First-principles data

gaseous Zn(tBu)2, name: bis(tert-butyl)zinc by binary-encounter-Bethe (BEB) theory on G0W0 levels//ωB97X-D3(BJ) (remark: not checked against measurements) → total electron-impact ionization cross section at 10 eV 0.440 Å², total electron-impact ionization cross section at 12 eV 1.27 Å², total electron-impact ionization cross section at 15 eV 3.95 Å², total electron-impact ionization cross section at 20 eV 10.0 Å², total electron-impact ionization cross section at 30 eV 18.7 Å², total electron-impact ionization cross section at 50 eV 25.6 Å²
gaseous Ni(OH)(dmap), name: (1-dimethylamino-2-propoxo)(hydroxo)nickel by binary-encounter-Bethe (BEB) theory on G0W0 levels//ωB97X-D3(BJ) (remark: not checked against measurements) → total electron-impact ionization cross section at 10 eV 0.135 Å², total electron-impact ionization cross section at 12 eV 0.900 Å², total electron-impact ionization cross section at 15 eV 2.81 Å², total electron-impact ionization cross section at 20 eV 7.34 Å², total electron-impact ionization cross section at 30 eV 14.4 Å², total electron-impact ionization cross section at 50 eV 21.1 Å²
gaseous GeH2(PH3), name: dihydrido(phosphine)germanium by binary-encounter-Bethe (BEB) theory on G0W0 levels//ωB97X-D3(BJ) (remark: not checked against measurements) → total electron-impact ionization cross section at 10 eV 0.608 Å², total electron-impact ionization cross section at 12 eV 1.56 Å², total electron-impact ionization cross section at 15 eV 3.20 Å², total electron-impact ionization cross section at 20 eV 5.85 Å², total electron-impact ionization cross section at 30 eV 8.93 Å², total electron-impact ionization cross section at 50 eV 10.5 Å²
gaseous BPhCl2, name: dichloro(phenyl)borane by binary-encounter-Bethe (BEB) theory on G0W0 levels//ωB97X-D3(BJ) (remark: not checked against measurements) → total electron-impact ionization cross section at 10 eV 0.112 Å², total electron-impact ionization cross section at 12 eV 0.829 Å², total electron-impact ionization cross section at 15 eV 3.29 Å², total electron-impact ionization cross section at 20 eV 8.29 Å², total electron-impact ionization cross section at 30 eV 15.4 Å², total electron-impact ionization cross section at 50 eV 21.1 Å²